First-principles data

r2SCAN predicts that neutral Va_Zn in Sc2ZrZn (space group #123) (32-atom cell, from the pure elements) has a defect formation energy of 1.7 eV.
PET-MAD-S 1.6 (machine-learned potential) gives a neutral Te vacancy (site 2 of 3) in Cd2STe (space group P3m1) (36-atom cell, from the pure elements) a defect formation energy of 2.3 eV.
r2SCAN-L gives neutral C_i in Ta2Mo3CrC6 (space group #156) (48-atom cell, from the pure elements) (remark: doubtful: it includes the strain energy of another functional's geometry) a defect formation energy of 0.5 eV.
PBEsol gives neutral C_i in HfTa2Nb3N6 (space group #187) (48-atom cell, from the pure elements) a defect formation energy of 5.2 eV.
PET-OMat-S (machine-learned potential) predicts that neutral Va_Ir in MnIrCoAl (space group #216) (32-atom cell, from the pure elements) has a defect formation energy of 2.1 eV.
PBEsol gives neutral Va_Ge in SrAu3Ge (space group #12) (30-atom cell, from the pure elements) a defect formation energy of 1.5 eV.
r2SCAN+D3(BJ)-ATM gives neutral Y_i in Mg3Y3CuZnGa (space group #143) (27-atom cell, from the pure elements) a defect formation energy of 3.3 eV.
MACE-MPA-0 (machine-learned potential) predicts that neutral Va_Al (site 2 of 4) in TiWPt2Al4 (space group #25) (32-atom cell, from the pure elements) has a defect formation energy of 2.2 eV.
AM05 predicts that neutral Ca_La in CaLaY2Ru (space group #123) (30-atom cell, from the pure elements) (remark: doubtful: it includes the strain energy of another functional's geometry) has a defect formation energy of 0.1 eV.
r2SCAN+D3(BJ)-ATM predicts that neutral Va_O (site 4 of 5) in La2BiO5 (space group #5) (32-atom cell, from the pure elements) (remark: doubtful: it includes the strain energy of another functional's geometry) has a defect formation energy of 1.2 eV.
HSE06 gives neutral Va_Ge (next to 6 Hf and 3 Mo) in HfMoGe (space group #157) (27-atom cell, from the pure elements) (remark: doubtful: it includes the strain energy of another functional's geometry) a defect formation energy of 3.4 eV.
OFR2 predicts that neutral Va_In in Zr3InC (space group #221) (40-atom cell, from the pure elements) (remark: doubtful: it includes the strain energy of another functional's geometry) has a defect formation energy of 3.9 eV.
BEEF-vdW gives neutral Va_Mg (next to 12 Mg) in CaMg14Hf (space group #187) (32-atom cell, from the pure elements) (remark: doubtful: it includes the strain energy of another functional's geometry) a defect formation energy of 0.8 eV.
PET-OMat-S (machine-learned potential) predicts that neutral Va_Ge (site 4 of 7) in ordered Ge0.875Si0.125 (space group #6) (32-atom cell, Si-rich) has a defect formation energy of 2.6 eV.
optPBE-vdW gives neutral Va_Ca (next to 3 Ca, 1 La and 12 Ni) in Ca3LaNi8 (space group #160) (36-atom cell, from the pure elements) (remark: doubtful: it includes the strain energy of another functional's geometry) a defect formation energy of 0.7 eV.
PBEsol gives neutral Ni_Zn (14-fold site) in PdNiZn5 (space group #123) (28-atom cell, from the pure elements) a defect formation energy of -0.2 eV.